Compound & Space group & System & Method & Remark & Surface energy [J/m²] \\
\hline
Ni$_{13}$Pd$_{3}$B (11-20) surface & R-3m, no. 166 & - & DFT (r2SCAN) & - & 2.17 \\
Ti$_{3}$TaNbC$_{4}$N (1 0 -3) surface & Cm, no. 8 & - & DFT (r2SCAN) & - & 1.71 \\
TlCuZn$_{12}$S$_{14}$ (1 1 -1) surface & P1, no. 1 & - & DFT (r2SCAN) & may be polar & 0.63 \\
ScIn$_{3}$P$_{4}$ (21-30) surface & P6$_{3}$mc, no. 186 & - & r2SCAN+rVV10 & - & 0.82 \\
LiAc$_{2}$NbO$_{6}$ (1 0 1) surface & P2$_{1}$/c, no. 14 & - & DFT (r2SCAN) & - & 0.94 \\
Li13Zn11N12 & P1 & (010) surface & DFT (r2SCAN) & - & 1.09 \\
Sc$_{3}$TaFe$_{8}$ (2 1 1) surface & P-4m2, no. 115 & - & DFT (r2SCAN) & - & 2.28 \\
SnNb2AsO7F & Pc & (210) surface & r2SCAN+rVV10 & - & 0.90 \\
AgMg2InO4 & P-3m1 & (11-20) surface & DFT (r2SCAN) & - & 1.30 \\
Os2Ga5Si & Pnnm & (111) surface & DFT (r2SCAN) & - & 1.03 \\
Zn2TeSe & R3m & (01-18) surface & r2SCAN+rVV10 & - & 0.46 \\
Na3SrNb4O12 & Im-3 & (100) surface & DFT (r2SCAN) & - & 1.14 \\
β′-CuZn (1 1 1) surface & - & - & DFT (r2SCAN) & - & 1.52 \\
Tl$_{2}$CdTiTe$_{4}$ (1 1 0) surface & I-42m, no. 121 & - & r2SCAN+rVV10 & - & 0.26 \\
Ba$_{3}$MgSi$_{2}$O$_{8}$ (2-1-11) surface & P-3, no. 147 & - & DFT (r2SCAN) & may be polar & 1.12 \\
Ba$_{2}$CdSeO$_{6}$ (2 1 0) surface & Fm-3m, no. 225 & - & DFT (r2SCAN) & - & 0.99 \\